Relaxed structures from a DFT study of these cases:
- RuO4 adsorbed on a full inhibitor layer of (dimethylamino)dimethyl(octyl)silane (bound by SiMe2(nOct)(NMe2) + H* → SiC10H23* + C2H7N; 2.8 per nm²) on amorphous SiO2 with 4.1 OH per nm²
- the reaction [C10H22Si]H* + RuO4 → [C10H22Si]ORuO2(OH)* at a full inhibitor layer of (dimethylamino)dimethyl(octyl)silane (bound by SiMe2(nOct)(NMe2) + H* → SiC10H23* + C2H7N; 2.8 per nm²) on amorphous SiO2 with 4.1 OH per nm²
- the reaction O-H* + RuO4 → O-RuO3(OH)* at a full inhibitor layer of (dimethylamino)dimethyl(octyl)silane (bound by SiMe2(nOct)(NMe2) + H* → SiC10H23* + C2H7N; 2.8 per nm²) on amorphous SiO2 with 4.1 OH per nm²
- RuO4 adsorbed on a full inhibitor layer of (dimethylamino)dimethyl(octyl)silane (bound by SiMe2(nOct)(NMe2) + H* → SiC10H23* + C2H7N; 2.8 per nm²), less one molecule per cell, on amorphous SiO2 with 4.1 OH per nm²
- the reaction [C10H22Si]H* + RuO4 → [C10H22Si]ORuO2(OH)* at a full inhibitor layer of (dimethylamino)dimethyl(octyl)silane (bound by SiMe2(nOct)(NMe2) + H* → SiC10H23* + C2H7N; 2.8 per nm²), less one molecule per cell, on amorphous SiO2 with 4.1 OH per nm²
- the reaction O-H* + RuO4 → O-RuO3(OH)* at a full inhibitor layer of (dimethylamino)dimethyl(octyl)silane (bound by SiMe2(nOct)(NMe2) + H* → SiC10H23* + C2H7N; 2.8 per nm²), less one molecule per cell, on amorphous SiO2 with 4.1 OH per nm²

They can include metastable forms and reference structures, such as a clean host or a free molecule. Learned potentials proposed many of the starting structures, and made any amorphous part.

A slab (C40H100O60Si33), relaxed in r2SCAN+rVV10 with the first 34 atoms held:
233
Lattice="12.0481 0 0 -0.1842 12.0409 0 0 0 37.5" pbc="T T F"
H 6.495 8.504 6
H 1.397 2.37 6.221
H 5.891 4.253 6.189
H 11.44 11.547 6.235
O 0.269 11.591 6.618
O 0.771 2.226 6.933
O 8.161 3.645 7.092
H 10.633 4.226 7.212
Si 6.606 3.958 7.436
Si 6.571 8.685 7.449
Si 0.771 0.764 7.654
O 7.192 10.182 7.743
H 2.94 4.14 7.884
Si 9.444 3.98 8.027
O 5.941 2.668 8.148
O 7.549 7.546 8.092
O 5.076 8.57 8.086
O 2.237 0.405 8.21
O 6.488 5.182 8.481
O 9.145 0.083 8.704
O 11.695 0.874 8.784
O 9.067 5.368 8.81
O 3.884 10.753 8.875
O 9.703 2.679 8.951
Si 7.654 6.183 8.968
Si 7.948 10.878 9.001
Si 3.326 0.06 9.347
Si 10.2 1.178 9.301
Si 4.285 9.267 9.312
O 8.806 9.659 9.647
O 2.968 8.441 9.835
O 6.863 11.426 10.101
O 5.329 9.28 10.562
O 2.308 11.819 10.685
Si 3.008 4.291 9.329
O 3.026 5.888 9.444
O 4.475 1.161 9.662
Si 5.365 2.515 9.67
O 4.373 3.738 9.992
O 1.791 3.601 10.154
O 7.309 6.436 10.532
Si 2.861 7.014 10.557
O 6.525 2.639 10.816
O 10.314 1.084 10.91
O 1.413 6.782 11.247
Si 9.205 9.463 11.209
O 10.703 9.965 11.458
O 11.721 3.239 11.566
O 4.143 7.018 11.566
Si 1.287 3.307 11.669
O 8.994 7.956 11.726
Si 7.101 11.46 11.709
O 9.034 3.151 11.82
Si 4.954 8.4 11.905
Si 10.445 2.33 11.952
Si 7.583 2.441 12.031
Si 7.646 7.086 11.969
Si 1.99 0.289 12.128
O 7.876 0.856 12.102
O 8.206 10.369 12.087
O 1.962 1.922 12.218
O 0.302 11.817 12.315
O 6.396 8.001 12.51
O 1.675 4.574 12.638
Si 1.155 6.122 12.707
O 5.847 11.195 12.699
O 3.927 9.234 12.833
Si 11.418 10.59 12.763
O 7.915 6.017 13.14
O 11.678 6.19 13.253
O 0.263 9.364 13.329
O 2.706 11.605 13.27
O 10.728 1.803 13.448
O 7.096 2.806 13.546
O 1.944 7.158 13.698
O 10.345 11.227 13.806
Si 3.326 10.258 13.933
Si 1.147 8.448 14.334
Si 5.931 11.21 14.346
Si 10.264 0.652 14.489
Si 8.274 6.257 14.716
O 6.174 0.696 14.83
O 8.721 0.998 14.829
Si 7.328 1.815 14.829
Si 11.24 6.521 14.808
O 9.711 7.004 14.802
H 7.198 9.403 14.832
O 2.276 9.459 14.889
O 7.169 10.365 14.935
O 4.522 10.672 14.913
H 2.256 3.821 15.411
H 4.402 6.062 15.359
O 7.185 7.258 15.39
O 0.105 7.773 15.37
H 0.957 2.617 15.451
O 8.471 4.874 15.503
O 11.503 5.239 15.711
H 7.797 4.225 15.754
H 10.611 9.604 15.777
O 11.096 0.717 15.864
H 5.423 4.75 15.949
C 1.529 3.323 16.058
O 7.138 2.656 16.201
C 4.965 5.703 16.226
H 1.463 11.371 16.43
H 4.514 8.819 16.498
H 9.192 10.239 16.591
Si 6.204 7.004 16.723
C 10.268 10.073 16.696
H 2.085 2.743 16.8
Si 0.383 4.535 16.879
H 4.244 5.506 17.023
H 2.009 6.368 17.108
Si 11.138 11.665 17.105
H 4.294 2.024 17.214
C 5.347 8.582 17.159
H 6.035 9.43 17.153
H 7.582 11.913 17.221
C 0.919 11.455 17.376
H 10.667 2.946 17.495
H 10.421 9.351 17.503
H 5.844 11.756 17.473
Si 6.697 2.083 17.73
H 0.986 9.326 17.666
C 6.927 0.233 17.818
H 8.058 5.825 17.779
C 1.334 5.853 17.805
H 1.472 0.327 17.862
H 3.328 10.275 17.929
C 4.903 2.476 18.001
H 4.714 3.55 18.004
C 11.261 3.686 18.037
H 8.344 8.444 18.013
C 7.313 6.534 18.156
H 0.637 6.622 18.161
H 4.95 8.496 18.174
C 1.206 10.227 18.248
H 10.577 4.403 18.499
H 9.554 0.57 18.592
H 2.763 4.451 18.629
C 10.594 0.263 18.697
H 7.812 4.019 18.728
H 8.821 2.604 18.773
H 11.802 3.174 18.835
C 8.04 7.731 18.788
C 2.635 10.149 18.768
H 6.741 5.999 18.925
H 3.571 6.872 18.864
H 10.011 6.892 18.867
H 6.921 11.973 18.855
H 4.569 2.071 18.96
C 7.799 2.948 18.952
C 2.14 5.284 18.977
H 11.16 1.102 19.099
H 0.522 10.202 19.109
H 2.813 9.141 19.16
H 7.353 8.279 19.443
H 10.434 11.505 19.445
H 3.177 0.13 19.461
C 3.034 6.321 19.645
C 9.28 7.312 19.572
H 1.463 4.853 19.725
H 10.061 9.313 19.713
H 5.092 10.78 19.716
C 2.98 11.151 19.864
H 4.688 5.027 20.088
H -0.058 7.861 20.143
H 2.407 7.062 20.155
H 9.019 6.494 20.256
H 10.175 2.565 20.399
C 7.422 2.743 20.423
C 9.93 8.439 20.362
H 5.308 7.478 20.455
C 4.327 10.833 20.501
H 7.321 1.672 20.643
H 6.436 3.184 20.611
C 4.05 5.745 20.621
H 2.199 11.135 20.636
H 4.28 9.826 20.937
C 11.277 8.049 20.958
H 8.621 4.391 21.11
H 5.017 0.785 21.154
H 0.538 2.878 21.176
C 4.922 6.824 21.249
H 9.255 8.76 21.165
C 9.768 2.603 21.413
C 8.44 3.347 21.393
H 3.54 5.173 21.406
H 6.736 5.686 21.382
H 11.814 10.085 21.396
H 6.88 11.424 21.406
H 11.168 7.098 21.493
H 1.894 8.86 21.481
H 11.724 0.618 21.586
C 4.771 11.814 21.575
H 9.589 1.562 21.708
H 4.303 7.466 21.889
H 7.219 8.105 21.919
C 11.847 9.108 21.895
C 6.099 6.282 22.048
H 10.866 4.312 22.104
H 1.281 0.812 22.248
C 0.158 2.638 22.176
C 6.114 11.441 22.193
C 10.808 3.24 22.328
C 0.239 1.124 22.377
H 8.021 3.374 22.406
H 1.218 6.655 22.409
C 1.229 8.833 22.353
H 4.01 11.861 22.364
H 6.058 10.415 22.573
H 8.839 6.339 22.676
C 6.936 7.38 22.691
H 5.74 5.591 22.82
H 11.193 9.194 22.772
H 0.836 3.129 22.885
H 6.792 1.37 22.955
H 1.557 9.648 23.007
C 1.394 7.501 23.077
C 6.728 0.339 23.311
H 10.476 3.171 23.37
C 8.187 6.857 23.384
H 6.317 7.931 23.408
H 2.401 7.392 23.485
H 7.704 0.065 23.716
C 11.784 0.658 23.738
H 8.764 7.666 23.837
H 10.718 0.861 23.863
H 0.687 7.418 23.908
H 11.746 11.625 23.866
H 6.008 0.321 24.132
H 7.932 6.146 24.173
H 0.266 1.167 24.547

A slab (C40H100O64RuSi33), relaxed in r2SCAN+rVV10 with the first 34 atoms held:
238
Lattice="12.0481 0 0 -0.1842 12.0409 0 0 0 35" pbc="T T F"
H 6.495 8.504 6
H 1.397 2.37 6.221
H 5.891 4.253 6.189
H 11.44 11.547 6.236
O 0.269 11.591 6.618
O 0.771 2.226 6.933
O 8.161 3.645 7.092
H 10.633 4.226 7.212
Si 6.606 3.958 7.436
Si 6.571 8.685 7.449
Si 0.771 0.764 7.654
O 7.192 10.182 7.743
H 2.94 4.14 7.884
Si 9.444 3.98 8.027
O 5.941 2.668 8.147
O 7.549 7.546 8.092
O 5.076 8.57 8.086
O 2.237 0.405 8.21
O 6.488 5.182 8.481
O 9.145 0.083 8.704
O 11.695 0.874 8.784
O 9.067 5.368 8.81
O 3.884 10.753 8.875
O 9.703 2.679 8.951
Si 7.654 6.183 8.968
Si 7.948 10.878 9.001
Si 3.326 0.06 9.346
Si 10.2 1.178 9.301
Si 4.285 9.267 9.312
O 8.806 9.659 9.647
O 2.968 8.441 9.835
O 6.863 11.426 10.101
O 5.329 9.28 10.562
O 2.308 11.819 10.685
Si 3.01 4.295 9.329
O 3.022 5.892 9.449
O 4.474 1.162 9.662
Si 5.364 2.516 9.669
O 4.376 3.742 9.99
O 1.794 3.606 10.155
O 7.316 6.432 10.537
Si 2.855 7.016 10.564
O 6.524 2.636 10.815
O 10.314 1.081 10.908
Si 9.204 9.463 11.209
O 1.409 6.784 11.258
O 10.702 9.969 11.458
O 11.72 3.242 11.551
O 4.139 7.022 11.571
Si 1.285 3.312 11.668
O 8.995 7.956 11.729
Si 7.104 11.462 11.707
O 9.037 3.155 11.802
Si 10.447 2.333 11.941
Si 4.953 8.402 11.906
Si 7.591 2.441 12.024
Si 7.646 7.087 11.975
Si 1.986 0.295 12.124
O 7.882 0.857 12.103
O 8.207 10.37 12.088
O 1.963 1.927 12.215
O 0.296 11.83 12.304
O 6.395 8.004 12.508
O 1.662 4.575 12.644
Si 1.143 6.123 12.719
O 5.849 11.198 12.696
O 3.929 9.241 12.833
Si 11.423 10.596 12.757
O 7.907 6.033 13.165
O 11.665 6.194 13.268
O 0.287 9.375 13.304
O 2.699 11.611 13.269
O 10.729 1.807 13.434
O 7.122 2.809 13.543
O 1.936 7.158 13.71
O 10.36 11.224 13.818
Si 3.327 10.267 13.93
Si 1.146 8.459 14.328
Si 5.938 11.212 14.342
Si 10.292 0.659 14.489
Si 8.25 6.286 14.744
O 6.2 0.698 14.823
O 8.751 1.003 14.848
Si 7.355 1.815 14.822
Si 11.231 6.54 14.823
O 9.698 7.016 14.831
H 7.197 9.401 14.841
O 2.281 9.463 14.886
O 7.171 10.364 14.936
O 4.522 10.693 14.907
O 7.155 7.296 15.403
O 0.083 7.813 15.358
H 4.36 6.036 15.522
O 8.431 4.919 15.559
O 11.538 5.271 15.733
O 11.161 0.749 15.836
H 7.77 4.243 15.771
H 10.682 9.682 15.903
H 0.803 2.576 16.176
O 7.144 2.662 16.187
H 2.16 3.715 16.156
H 5.43 4.786 16.16
H 1.572 11.472 16.271
C 4.966 5.748 16.388
H 4.438 8.855 16.505
H 4.296 2.066 16.736
C 1.314 3.354 16.748
Si 6.195 7.096 16.765
C 10.416 10.164 16.841
H 9.334 10.332 16.822
C 5.303 8.675 17.142
H 5.966 9.537 17.069
Si 11.307 11.775 17.116
Si 0.148 4.741 17.157
H 4.283 5.599 17.23
H 1.778 6.544 17.153
C 1.111 11.589 17.256
H 5.932 11.708 17.446
H 7.668 12.012 17.377
H 1.667 0.505 17.641
H 1.702 9.536 17.576
H 10.633 9.454 17.643
Si 6.564 2.097 17.667
C 4.72 2.345 17.704
H 1.716 2.899 17.658
H 10.251 3.367 17.684
H 8.095 6.023 17.849
C 6.922 0.275 17.862
H 4.415 3.368 17.928
C 1.103 6.156 17.928
H 8.29 8.659 18.03
C 10.776 4.171 18.205
C 7.326 6.715 18.207
H 0.426 6.988 18.164
H 4.95 8.625 18.175
C 1.544 10.434 18.179
H 3.577 11.147 18.335
H 4.256 1.693 18.449
H 10.06 4.981 18.361
H 7.646 4.083 18.631
C 10.872 0.514 18.69
H 9.787 0.641 18.68
H 3.302 7.379 18.78
C 8.003 7.952 18.816
H 7.008 0.026 18.926
H 11.334 1.487 18.868
H 2.571 4.916 18.927
H 10.004 7.198 18.93
H 0.745 10.175 18.89
H 8.512 2.616 18.978
C 7.506 3.049 18.956
H 6.773 6.176 18.989
C 2.798 10.744 18.996
H 11.095 3.802 19.183
C 1.932 5.779 19.157
H 3.201 9.818 19.42
H 7.289 8.487 19.454
H 10.934 11.918 19.546
C 2.81 6.925 19.649
C 9.245 7.591 19.621
H 2.263 0.597 19.748
H 9.977 9.616 19.782
H 1.27 5.453 19.972
H 2.173 7.71 20.072
C 2.509 11.71 20.138
H 4.54 5.777 20.192
H -0.119 8.215 20.241
H 9.009 6.763 20.303
C 6.899 3.032 20.361
H 6.043 3.716 20.39
H 5.072 8.269 20.353
C 9.85 8.735 20.422
H 4.6 0.653 20.453
O 0.772 2.727 20.543
H 6.504 2.031 20.596
O 3.585 3.173 20.68
C 3.868 6.508 20.661
H 9.412 1.995 20.811
H 4.165 2.403 20.772
H 1.733 11.275 20.779
C 11.189 8.353 21.041
C 3.733 12.022 20.992
H 4.317 11.106 21.149
H 8.429 4.321 21.156
C 4.684 7.679 21.194
H 9.154 9.037 21.214
C 7.901 3.406 21.455
H 3.398 5.983 21.502
H 6.541 6.635 21.486
H 11.088 7.375 21.528
H 11.652 10.377 21.604
C 8.908 2.296 21.737
Ru 2.001 2.98 21.664
H 1.771 9.23 21.694
H 4.026 8.353 21.758
H 6.937 9.093 21.852
C 11.703 9.374 22.048
H 8.356 1.413 22.084
C 5.851 7.255 22.075
H 11.489 1.27 22.2
C 3.576 0.516 22.386
O 2.384 1.317 22.44
H 10.538 3.534 22.375
H 7.367 3.645 22.383
H 1.141 6.939 22.433
C 1.078 9.115 22.537
H 5.041 2.088 22.562
C 6.616 8.432 22.666
C 9.966 2.682 22.762
O 2.04 4.11 22.906
H 5.483 6.612 22.885
H 8.516 7.411 22.885
H 11.021 9.393 22.907
H 9.522 11.822 22.902
H 5.599 0.497 23.039
H 3.073 11.692 22.987
C 4.745 1.181 23.102
C 10.935 1.55 23.103
C 1.279 7.74 23.163
H 5.936 9.027 23.289
H 1.348 9.891 23.261
C 7.824 8.004 23.489
H 2.285 7.631 23.573
C 10.285 0.29 23.68
H 9.477 3.039 23.676
H 11.678 1.922 23.819
H 8.374 8.864 23.878
H 0.568 7.57 23.976
H 10.896 11.634 23.957
H 7.519 7.389 24.339
H 8.52 1.149 24.626
C 4.439 1.524 24.553
H 3.608 2.228 24.621
C 9.395 0.549 24.89
H 5.305 1.975 25.038
H 4.166 0.628 25.115
H 8.85 11.655 25.322
H 9.938 1.089 25.67

A slab (C30H78O64RuSi32), relaxed in r2SCAN+rVV10 with the first 34 atoms held:
205
Lattice="12.0481 0 0 -0.1842 12.0409 0 0 0 32.5" pbc="T T F"
H 6.495 8.504 6
H 1.397 2.37 6.221
H 5.891 4.253 6.189
H 11.44 11.547 6.236
O 0.269 11.591 6.618
O 0.771 2.226 6.933
O 8.161 3.645 7.092
H 10.633 4.226 7.212
Si 6.606 3.958 7.436
Si 6.571 8.685 7.449
Si 0.771 0.764 7.654
O 7.192 10.182 7.744
H 2.94 4.14 7.884
Si 9.444 3.98 8.027
O 5.941 2.668 8.148
O 7.549 7.546 8.092
O 5.076 8.57 8.086
O 2.237 0.405 8.21
O 6.488 5.182 8.481
O 9.145 0.083 8.704
O 11.695 0.874 8.784
O 9.067 5.368 8.81
O 3.884 10.753 8.875
O 9.703 2.679 8.951
Si 7.654 6.183 8.968
Si 7.948 10.878 9.001
Si 3.326 0.06 9.347
Si 10.2 1.178 9.301
Si 4.285 9.267 9.312
O 8.806 9.659 9.647
O 2.968 8.441 9.835
O 6.863 11.426 10.101
O 5.329 9.28 10.562
O 2.308 11.819 10.685
Si 3.018 4.299 9.333
O 3.039 5.895 9.465
O 4.475 1.16 9.66
Si 5.368 2.511 9.668
O 4.381 3.737 9.993
O 1.799 3.625 10.166
O 7.297 6.465 10.513
Si 2.863 7.023 10.575
O 6.54 2.621 10.797
O 10.345 1.089 10.904
Si 9.177 9.464 11.216
O 1.418 6.797 11.274
O 10.666 9.997 11.45
O 11.725 3.262 11.562
O 4.131 7.041 11.598
Si 1.29 3.324 11.677
O 8.994 7.956 11.75
Si 7.095 11.496 11.707
O 9.052 3.161 11.795
Si 10.458 2.338 11.941
Si 4.974 8.407 11.922
O 7.967 0.859 12.04
Si 7.61 2.432 12.006
Si 7.655 7.059 11.964
Si 1.992 0.305 12.124
O 8.147 10.343 12.107
O 1.971 1.938 12.214
O 0.293 11.853 12.299
O 6.405 7.954 12.527
O 1.654 4.587 12.664
Si 1.138 6.135 12.729
Si 11.427 10.61 12.73
O 5.846 11.358 12.727
O 3.989 9.276 12.864
O 7.949 5.883 13.014
O 11.644 6.219 13.245
O 0.323 9.391 13.22
O 2.705 11.62 13.264
O 10.763 1.795 13.428
O 7.086 2.767 13.501
O 1.9 7.163 13.752
O 10.351 11.196 13.809
Si 3.353 10.297 13.954
H 4.783 4.732 14.289
Si 1.131 8.504 14.305
H 7.878 10.223 14.323
Si 5.931 11.33 14.383
Si 10.3 0.648 14.473
Si 8.474 5.706 14.538
O 9.185 4.243 14.718
O 8.75 0.972 14.788
Si 11.208 6.594 14.788
O 9.615 6.846 14.827
H 4.916 7.796 14.842
Si 7.396 1.879 14.855
O 2.271 9.493 14.874
O 7.105 10.342 14.884
O 4.525 10.77 14.938
O 6.213 0.785 14.963
H 10.093 4.252 15.054
O -0.027 7.923 15.293
C 4.62 4.721 15.372
H 3.579 5.01 15.543
O 7.278 5.815 15.577
H 4.761 3.699 15.728
O 11.581 5.326 15.709
O 11.178 0.7 15.816
C 5.135 7.665 15.903
H 1.94 3.59 16.116
O 7.309 2.774 16.194
H 7.845 3.575 16.155
Si 5.745 5.94 16.212
H 5.867 8.425 16.182
H 9.962 9.749 16.354
H 2.23 0.303 16.455
H 4.21 7.866 16.451
H 0.568 2.586 16.581
H 0.77 10.222 16.748
C 1.2 3.417 16.902
H 8.726 10.881 16.917
H 1.974 6.592 16.981
H 4.752 0.534 17.053
C 9.725 10.489 17.123
Si 0.189 4.939 17.202
Si 11.016 11.829 17.221
H 3.357 10.378 17.3
C 0.64 11.039 17.466
C 1.876 11.939 17.461
H 1.744 3.105 17.795
C 1.216 6.396 17.753
H 0.574 7.286 17.76
H 10.141 3.855 17.912
H 5.903 10.68 17.917
C 4.527 0.112 18.038
H 7.26 0.855 17.961
C 5.97 5.637 18.042
C 3.135 11.231 17.952
H 1.882 0.772 18.102
H 7.799 6.777 18.132
H 9.678 9.961 18.081
H 6.406 4.639 18.187
C 10.785 4.636 18.325
H 9.857 1.453 18.435
H 10.186 5.544 18.437
H 0.57 10.545 18.446
H 4.99 5.609 18.537
C 10.813 0.957 18.613
H 6.378 7.692 18.578
C 5.581 11.47 18.608
H 4.259 0.964 18.674
H 11.577 1.727 18.738
C 6.856 6.709 18.686
H 3.526 7.613 18.717
C 6.935 0.372 18.89
H 2.933 10.815 18.948
H 2.56 5.386 19.118
C 1.903 6.264 19.114
H 7.604 11.822 19.249
H 11.089 4.309 19.322
H 9.443 7.79 19.294
H 2.092 8.39 19.343
O 3.617 3.154 19.409
H 5.841 2.113 19.521
H 8.222 2.824 19.465
C 2.724 7.501 19.458
H 5.305 10.967 19.543
H 10.727 0.416 19.559
H 11.697 8.907 19.56
C 6.611 1.448 19.923
H 1.153 6.092 19.897
C 7.142 6.47 20.165
C 7.813 2.29 20.327
H 7.686 5.524 20.283
H 4.994 8.739 20.33
C 9.383 7.698 20.385
O 1.134 2.899 20.548
H 9.898 6.763 20.642
H 7.425 8.555 20.611
H 8.613 1.671 20.741
H 6.187 6.34 20.687
C 11.602 8.901 20.653
H 9.649 9.811 20.706
H 6.177 0.969 20.812
Ru 2.781 2.608 20.766
C 7.927 7.603 20.824
O 3.047 0.954 20.934
C 3.33 7.491 20.853
H 3.613 9.617 20.942
H -0.137 11.035 20.913
H 3.918 6.574 20.995
H 0.024 7.969 20.988
C 10.123 8.87 21.017
H 1.351 10.093 20.959
H 7.542 3.036 21.078
C 4.21 8.709 21.097
C 0.298 10.089 21.246
H 2.529 7.457 21.603
H 7.901 7.483 21.913
H 6.36 10.188 21.883
O 3.33 3.416 22.136
H 10.017 8.826 22.108
H 0.251 10.074 22.338
C 4.854 8.769 22.473
H 5.522 7.908 22.603
H 4.948 10.908 22.626
C 5.637 10.058 22.697
H 4.082 8.675 23.247
C 6.364 10.088 24.034
H 7.092 9.276 24.098
H 6.899 11.028 24.181
H 5.663 9.969 24.864

A slab (C30H78O64RuSi32), relaxed in r2SCAN+rVV10 with the first 34 atoms held:
205
Lattice="12.0481 0 0 -0.1842 12.0409 0 0 0 32.5" pbc="T T F"
H 6.495 8.504 6
H 1.397 2.37 6.221
H 5.891 4.253 6.189
H 11.44 11.547 6.236
O 0.269 11.591 6.618
O 0.771 2.226 6.933
O 8.161 3.645 7.092
H 10.633 4.226 7.212
Si 6.606 3.958 7.436
Si 6.571 8.685 7.449
Si 0.771 0.764 7.654
O 7.192 10.182 7.744
H 2.94 4.14 7.884
Si 9.444 3.98 8.027
O 5.941 2.668 8.148
O 7.549 7.546 8.092
O 5.076 8.57 8.086
O 2.237 0.405 8.21
O 6.488 5.182 8.481
O 9.145 0.083 8.704
O 11.695 0.874 8.784
O 9.067 5.368 8.81
O 3.884 10.753 8.875
O 9.703 2.679 8.951
Si 7.654 6.183 8.968
Si 7.948 10.878 9.001
Si 3.326 0.06 9.347
Si 10.2 1.178 9.301
Si 4.285 9.267 9.312
O 8.806 9.659 9.647
O 2.968 8.441 9.835
O 6.863 11.426 10.101
O 5.329 9.28 10.562
O 2.308 11.819 10.685
Si 3.018 4.299 9.333
O 3.043 5.896 9.465
O 4.475 1.159 9.66
Si 5.368 2.511 9.668
O 4.38 3.736 9.993
O 1.798 3.628 10.166
O 7.296 6.467 10.512
Si 2.864 7.023 10.575
O 6.539 2.623 10.798
O 10.345 1.089 10.903
Si 9.176 9.464 11.217
O 1.419 6.797 11.271
O 10.664 9.999 11.449
O 11.725 3.261 11.563
O 4.131 7.043 11.6
Si 1.29 3.324 11.677
Si 7.093 11.496 11.707
O 9.051 3.16 11.795
O 8.993 7.957 11.751
Si 10.457 2.337 11.941
Si 4.974 8.409 11.924
O 7.967 0.858 12.037
Si 7.61 2.431 12.006
Si 7.654 7.06 11.963
Si 1.992 0.306 12.124
O 8.145 10.343 12.108
O 1.973 1.94 12.213
O 0.291 11.858 12.295
O 6.405 7.954 12.527
O 1.651 4.588 12.664
Si 1.136 6.136 12.725
Si 11.431 10.612 12.727
O 5.845 11.361 12.729
O 3.99 9.279 12.867
O 7.948 5.88 13.01
O 11.638 6.225 13.232
O 0.333 9.394 13.208
O 2.703 11.62 13.265
O 10.763 1.791 13.428
O 7.086 2.762 13.503
O 1.895 7.162 13.752
O 10.36 11.192 13.814
Si 3.351 10.298 13.957
H 4.793 4.691 14.267
Si 1.129 8.507 14.301
H 7.868 10.217 14.312
Si 5.927 11.329 14.386
Si 10.301 0.645 14.472
Si 8.48 5.688 14.528
O 9.204 4.229 14.69
O 8.748 0.96 14.778
Si 11.207 6.596 14.776
O 9.612 6.834 14.829
H 4.852 7.727 14.813
Si 7.399 1.873 14.855
O 2.269 9.492 14.877
O 7.1 10.337 14.88
O 4.521 10.772 14.943
O 6.212 0.783 14.971
H 10.113 4.237 15.025
C 4.626 4.683 15.348
O -0.039 7.932 15.281
H 3.585 4.975 15.512
O 7.285 5.77 15.572
H 4.762 3.661 15.706
O 11.606 5.331 15.692
O 11.17 0.707 15.82
C 5.134 7.627 15.863
H 5.882 8.39 16.079
O 7.323 2.765 16.196
H 7.832 3.582 16.155
Si 5.746 5.905 16.191
H 1.995 3.643 16.282
H 2.194 0.242 16.368
H 9.853 9.806 16.399
H 4.242 7.849 16.456
H 0.587 2.639 16.621
H 0.742 10.197 16.785
C 1.189 3.469 16.999
H 1.939 6.636 16.995
H 8.672 10.975 16.999
H 4.712 0.753 17.176
Si 0.157 4.991 17.218
C 9.664 10.553 17.176
Si 11 11.85 17.234
C 1.819 11.982 17.406
H 3.458 10.567 17.451
C 0.616 11.042 17.469
C 1.175 6.456 17.765
H 0.54 7.35 17.76
H 1.762 0.868 17.938
H 1.652 3.151 17.935
H 10.1 3.895 17.891
C 5.955 5.615 18.024
C 3.092 11.422 18.032
H 7.781 6.764 18.115
H 9.631 10.024 18.135
C 4.359 0.444 18.166
H 6.391 4.62 18.181
C 10.708 4.713 18.289
H 10.086 5.611 18.318
H 9.899 1.523 18.443
H 6.846 1.661 18.484
H 4.973 5.591 18.513
H 6.354 7.674 18.55
H 0.569 10.596 18.474
H 5.943 11.295 18.537
C 10.848 1.01 18.615
H 3.904 1.34 18.612
H 11.626 1.771 18.711
C 6.835 6.694 18.665
H 3.51 7.629 18.722
C 5.539 0.036 19.039
H 2.845 11.04 19.031
C 1.852 6.324 19.129
H 2.484 5.426 19.152
H 10.971 4.452 19.317
H 9.419 7.804 19.287
C 6.435 1.216 19.397
H 2.1 8.444 19.36
C 2.709 7.538 19.467
H 10.768 0.491 19.574
H 11.673 8.92 19.588
H 8.26 0.176 19.865
H 5.813 1.998 19.854
H 1.094 6.186 19.909
H 8.685 2.698 20.012
H 4.975 11.624 19.964
O 3.559 3.419 20.071
C 7.117 6.465 20.146
H 7.666 5.522 20.272
C 7.565 0.868 20.357
C 9.348 7.712 20.377
H 4.98 8.773 20.366
O 2.215 1.095 20.618
H 9.866 6.78 20.638
H 7.382 8.553 20.578
O 0.894 3.504 20.705
H 6.161 6.331 20.663
C 11.558 8.921 20.679
H 9.602 9.826 20.698
C 8.309 2.103 20.848
C 7.889 7.607 20.803
C 3.322 7.498 20.858
H 11.868 11.057 20.921
Ru 2.354 2.724 21.022
H 3.912 6.579 20.971
H -0.025 7.992 21.028
C 10.074 8.887 21.018
H 3.604 9.621 21.031
H 1.302 10.111 21.018
C 4.203 8.708 21.138
H 7.156 0.325 21.216
C 0.241 10.113 21.278
H 7.643 2.747 21.429
H 9.16 1.845 21.48
H 2.524 7.44 21.611
H 7.854 7.496 21.892
H 6.406 10.085 21.968
H 9.95 8.845 22.107
H 0.166 10.111 22.368
C 4.859 8.697 22.511
O 2.751 2.884 22.649
H 5.5 7.811 22.601
C 5.686 9.947 22.783
H 5.028 10.823 22.753
H 4.089 8.595 23.286
H 7.117 9.055 24.141
C 6.424 9.899 24.112
H 7 10.809 24.286
H 5.727 9.781 24.945
